* NdScGe (space group I4/mmm): r2SCAN electrons per atom (filled shells, Ge 4p) 3.3, band centre from the Fermi level (filled shells, Ge 4p) -2.05 eV
* BaSn(SO$_4$)$_2$ (space group P$\bar{3}$): r2SCAN electrons per atom (filled shells, Ba 5p) 6.0, band centre from the valence band top (filled shells, Ba 5p) -11.13 eV, electrons per atom (filled shells, Sn 5s) 1.9, band centre from the valence band top (filled shells, Sn 5s) -3.16 eV, electrons per atom (filled shells, Sn 5p) 0.8, band centre from the valence band top (filled shells, Sn 5p) -5.46 eV
* C$_3$HF$_6$KO$_4$S$_2$ (space group C2/c): r2SCAN+rVV10 electrons per atom (filled shells, K 3p) 6.0, band centre from the valence band top (filled shells, K 3p) -11.25 eV, electrons per atom (filled shells, H 1s) 0.6, band centre from the valence band top (filled shells, H 1s) -6.09 eV, electrons per atom (filled shells, C 2p) 2.2, band centre from the valence band top (filled shells, C 2p) -5.52 eV
* LaFe$_2$Ga (space group Pmma): r2SCAN electrons per atom (filled shells, La 5d) 2.3, band centre from the Fermi level (filled shells, La 5d) -2.18 eV, electrons per atom (filled shells, La 4f) 0.2, band centre from the Fermi level (filled shells, La 4f) -1.39 eV, electrons per atom (filled shells, Fe 3d) 6.7, band centre from the Fermi level (filled shells, Fe 3d) -2.39 eV
* U$_3$Fe$_2$Ge$_7$ (space group Cmmm): r2SCAN electrons per atom (filled shells, U 6d) 2.8, band centre from the Fermi level (filled shells, U 6d) -3.43 eV, electrons per atom (filled shells, U 5f) 3.0, band centre from the Fermi level (filled shells, U 5f) -0.67 eV, electrons per atom (filled shells, Fe 3d) 6.9, band centre from the Fermi level (filled shells, Fe 3d) -2.19 eV
* YNiP (space group P63/mmc): r2SCAN electrons per atom (filled shells, Y 4d) 2.1, band centre from the Fermi level (filled shells, Y 4d) -2.93 eV, electrons per atom (filled shells, Ni 3d) 8.9, band centre from the Fermi level (filled shells, Ni 3d) -2.13 eV, electrons per atom (filled shells, P 3p) 4.0, band centre from the Fermi level (filled shells, P 3p) -4.01 eV
* Nb$_4$InB$_2$P (space group P$\bar{6}$m2): r2SCAN electrons per atom (filled shells, B 2p) 2.4, band centre from the Fermi level (filled shells, B 2p) -2.87 eV, electrons per atom (filled shells, P 3p) 3.5, band centre from the Fermi level (filled shells, P 3p) -3.82 eV
* La$_2$Pd$_3$AgAl$_4$ (space group P$\bar{4}$m2): r2SCAN electrons per atom (filled shells, La 5d) 2.1, band centre from the Fermi level (filled shells, La 5d) -2.18 eV, electrons per atom (filled shells, La 4f) 0.1, band centre from the Fermi level (filled shells, La 4f) -1.78 eV, electrons per atom (filled shells, Pd 4d) 9.3, band centre from the Fermi level (filled shells, Pd 4d) -3.55 eV